Simulation summary

At the r2SCAN+rVV10 level, orthorhombic MgB4O7 [Pmn2_1] shows a ρ_calc of 3.06 g cm⁻³, a decomposition energy (negative if stable) of 113 meV atom⁻¹ and a cohesive energy of 6.53 eV per atom.
According to r2SCAN+U, tetragonal Mg7NiO8 [P4/mmm] has a ρ_calc of 3.99 g cm⁻³ and a decomposition energy (negative if stable) of 1 meV atom⁻¹.